WSi2 (space group I4/mmm), Ir on W's site, rich limits set by the pure elements or spontaneous vacancies, ignoring other compounds
functional: RPBE on r2SCAN geometries
remark: not checked against measurements; may not be converged with the cell's size
dissolution energy of Ir from bulk Ir (W-rich): 1.12 eV
dissolution energy of Ir from bulk Ir (Si-rich): 0.21 eV

corundum (aluminium oxide), aluminum-site zirconium adjacent to aluminum-site carbon, charge +1, spin 1/2, about C3 symmetry, nucleus: Al with 6 O at 1.77 to 2.21 Å, 3.0 Å from the atom with the most spin, mean of 3 alike
functional: HSE06
remark: this charge is never the stable one
integrated spin magnetization in the atom's Voronoi volume: 0.003 electrons
spin-up minus spin-down s occupation in the atom's PAW sphere: 0.001 electrons
l = 1 component of the spin population in the atom's PAW sphere: 0.001 electrons

zinc blende gallium(III) arsenide, vacant arsenic site adjacent to gallium-site boron, charge 0, spin 1/2, about Cs symmetry, nucleus: Ga with 4 As at 2.45 to 2.47 Å, 3.63 Å from the atom with the most spin, mean of 3 alike
functional: r2SCAN on HSE06 geometries
remark: this charge is never the stable one
integrated spin magnetization in the atom's Voronoi volume: 0.040 electrons

gaseous iPr-amd, name: the neutral radical of the N,N'-diisopropylacetamidinato ligand
functional: G0W0@ωB97X-D3(BJ)//ωB97X-D3(BJ)
remark: not checked against measurements
vertical ionization energy from occupied level 25 (counted from the HOMO, degenerate levels as one): 24.9 eV
vertical ionization energy from occupied level 26 (counted from the HOMO, degenerate levels as one): 26.8 eV
vertical ionization energy from occupied level 27 (counted from the HOMO, degenerate levels as one): 27.3 eV
vertical ionization energy from occupied level 28 (counted from the HOMO, degenerate levels as one): 29.1 eV